| Compound | Space group | Method | Result |
|---|---|---|---|
| Sn₂SSe | R3̄m, #166 | PET-OMat-S (machine-learned potential) | elastic stiffness coefficient c44 39.61 GPa; Poisson's ratio (Voigt–Reuss–Hill average) 0.304; vL (polycrystal) 3.841 km s⁻¹; transverse acoustic velocity vT in polycrystalline form 2.039 km s⁻¹; elastic-constant Debye temperature TD 227.9 K |
| IrCo3Si4 | R3 | GFN1-xTB (tight binding) | elastic stiffness coefficient c44 66.91 GPa |